Calculated properties

r²SCAN+rVV10 shifted to the HSE06 gap gives CsYScI6 [C2] a calculated absorption onset relative to the band gap of 0.35 eV, a threshold energy for direct absorption of 10 per micrometer of 1.98 eV, an optical absorption coefficient for vertical transitions at a wavelength of 589 nm of 2.5 per μm and a theoretical maximum power conversion efficiency of a 0.5 μm thick solar cell from direct absorption of 17.3 %. r2SCAN meta-GGA gives ScB4 [P4/mbm] a reflectance at 450 nm of 35 %, a reflectance at 550 nm of 42 %, a reflectance at 633 nm of 37 % and a reflectance at 650 nm of 38 %. r2SCAN meta-GGA predicts that Y6TaO12 [R-3] has an energy above the convex hull of 20 meV per atom, a cohesive energy of 7.17 eV atom⁻¹, a calculated density of 5.85 g/cm^3 and a formation enthalpy with spin-orbit coupling of -3.660 eV atom⁻¹. r2SCAN meta-GGA predicts that SrZn3 [Pmmn] has a wavelength of the reflectance dip of 410 nm and a reflectance at the local minimum of the reflection spectrum of 43 %. r2SCAN meta-GGA gives Ca3Zn4Al7 [C2/m] a Drude plasma frequency of 4.40 eV, an rms band velocity at the Fermi level of 6.60 ×10⁵ m/s, a ρ0λ product of 17.8 ×10⁻¹⁶ Ω m², a plasma frequency along the direction where it is lowest of 3.75 eV, a highest plasma frequency ωp in any direction of 5.11 eV and a resistivity–mean free path product along the best axis of 13.8 ×10⁻¹⁶ Ω m². r2SCAN meta-GGA predicts that TaNb2Pt3 [Pmma] (remark: metallic, and in good metals electrons carry most of the heat) has a B/G of 2.02, a longitudinal wave velocity of 5.08 km/s, a transverse wave speed cT of 2.77 km/s, a mean sound speed of 3.09 km/s, a Debye temperature θD of 364 K and a κ_min of 0.92 W/(m·K). r²SCAN+U shifted to the HSE06 gap gives LiBaTiF6 [C2/c] an index of refraction at 15° to the a-axis for a wavelength of 589 nm of 1.47, a refractive index n along [010] at λ = 589 nm of 1.48 and a 589 nm refractive index for polarization 15° off the c-axis of 1.49. r2SCAN meta-GGA predicts that Dy6Mn23 [Fm-3m] has a DOS at EF of 0.43 per eV per atom. r2SCAN meta-GGA gives RuCu2Zn5 [I4/mmm] a cell volume per atom of 13 Å³/atom. r²SCAN+rVV10 gives RbAgPtCl6 [P312] a formation energy per atom of -1.1 eV atom⁻¹. r2SCAN meta-GGA gives Ca2Rh2Tl3 [C2/m] an average Ca Bader charge of 1.37 e, an average Rh Bader charge of -0.95 e and an average Tl Bader charge of -0.28 e. r2SCAN meta-GGA gives Sn2P5O15 [Pc] a formation energy per atom of -2.1 eV atom⁻¹. r²SCAN+rVV10 gives Ba2Ag3SnSb4 [P-4m2] a reflectance at 450 nm of 49 %, a reflectance at 550 nm of 48 %, a reflectance at 633 nm of 46 % and a reflectance at 650 nm of 45 %. r²SCAN+U+rVV10 predicts that (NH4)3KCu2Cl8·4H2O [P-4] has a calculated bandgap energy of 2.1 eV. r2SCAN meta-GGA gives Rb2Na(CO3)2 [R-3m] an imaginary part of the interband dielectric function at 0.5 eV of 0.00, an imaginary part of the interband dielectric function at 0.75 eV of 0.00, an imaginary part of the interband dielectric function at 1 eV of 0.00, an imaginary part of the interband dielectric function at 1.25 eV of 0.32, an imaginary part of the interband dielectric function at 1.5 eV of 2.6 and an imaginary part of the interband dielectric function at 2 eV of 1.5. r²SCAN+rVV10 predicts that ErBiCl6 [C2] has a formation energy per atom of -1.9 eV atom⁻¹. r²SCAN+rVV10 gives Sn4Sb2AsSe [Fmm2] an orbital-resolved DOS at EF for Sn 5s (eV⁻¹ per Sn atom) of 0.11, an orbital-resolved DOS at EF for Sn 5p (eV⁻¹ per Sn atom) of 0.19, an orbital-resolved DOS at EF for Sb 5s (eV⁻¹ per Sb atom) of 0.030, an orbital-resolved DOS at EF for Sb 5p (eV⁻¹ per Sb atom) of 0.34, an orbital-resolved DOS at EF for As 4s (eV⁻¹ per As atom) of 0.016 and an orbital-resolved DOS at EF for As 4p (eV⁻¹ per As atom) of 0.25. r2SCAN meta-GGA predicts that cadmium diphosphide [I4_122] has a cadmium 4d occupation number per atom of 10, a VBM-referenced center of mass of the occupied Cd 4d partial DOS of -8.60 eV, a phosphorus 3p occupation number per atom of 3.8 and a VBM-referenced center of mass of the occupied P 3p partial DOS of -3.40 eV. r²SCAN+rVV10 gives C18H16BrNO2 [P-1] an avg. Bader vol. (C) of 10.4 Å^3, an avg. Bader vol. (H) of 5.8 Å^3, an avg. Bader vol. (O) of 16.9 Å^3, an avg. Bader vol. (N) of 12.8 Å^3 and an avg. Bader vol. (Br) of 36.3 Å^3. r²SCAN+rVV10 gives Y8Sn3Te4Se [R-3m] an unscreened Drude ħω_p of 3.31 eV, an unscreened plasma energy (minimum over polarisation directions) of 3.25 eV, a first (lowest) plasmon energy of 15.07 eV, a fraction of incident sunlight absorbed by an opaque specimen of 62 %, a luminous transmittance of a 10 nm thick film of 40 % and a width of the energy range where the principal components of Re ε differ in sign of 0.00 eV. r²SCAN+rVV10 predicts that rock-salt gadolinium monotelluride has an imaginary part of the interband dielectric function at 0.5 eV of 5.0, an imaginary part of the interband dielectric function at 0.75 eV of 19, an imaginary part of the interband dielectric function at 1 eV of 28, an imaginary part of the interband dielectric function at 1.25 eV of 18, an imaginary part of the interband dielectric function at 1.5 eV of 7.9 and an imaginary part of the interband dielectric function at 2 eV of 3.2. r²SCAN+rVV10 predicts that (HBr)2(Se2Br2) [P1] has an electron effective mass at 14° from [1−10] of 0.31 m_0 and an electron effective mass at 17° from [110] of 1.3 m_0. r2SCAN meta-GGA predicts that Pd2PtCd [Cmmm] has an avg. Bader vol. (Pd) of 15.6 Å^3, an avg. Bader vol. (Pt) of 17.8 Å^3 and an avg. Bader vol. (Cd) of 14.4 Å^3. r²SCAN+SOC predicts that strontium monofluorophosphate [P2_1/c] has a SOC-induced valence-band spin splitting of 0.00 meV, a valence-band spin-splitting coefficient α of 0.00 eV Å, a CB spin splitting of 0.00 meV and a CB spin-splitting coefficient α of 0.00 eV Å. r2SCAN meta-GGA predicts that SrLa3Zn2 [P4/mmm] (remark: metallic, and in good metals electrons carry most of the heat) has a B/G of 1.75, a longitudinal wave velocity of 3.15 km/s, a transverse wave speed cT of 1.79 km/s, a mean sound speed of 1.99 km/s, a Debye temperature θD of 184 K and a κ_min of 0.36 W/(m·K). r2SCAN meta-GGA predicts that Zr2In5 [P4/mbm] has a formation energy per atom of -0.4 eV atom⁻¹. r2SCAN meta-GGA gives Heusler ScPd2Ga a calculated bandgap energy of 0.0 eV. r²SCAN+rVV10 predicts that Pb2SbAt [R-3m] has a Re(ε) at 633 nm of 12 and an imaginary permittivity ε″ at 633 nm of 42. r2SCAN meta-GGA gives Y3WO6(BO3) [P6_3] a cell volume per atom of 12 Å³/atom. r2SCAN meta-GGA predicts that Tl2Mn2CrS6 [C2/m] has a formation energy per atom of -0.8 eV atom⁻¹. r2SCAN meta-GGA gives AgPtIrO6 [P-31c] a DOS at the Fermi level (SOC included) of 0.39 per eV per atom. r²SCAN+U gives MnV4O12 [C2] an average Mn Bader charge of 2.11 e, an average V Bader charge of 2.31 e and an average O Bader charge of -0.95 e.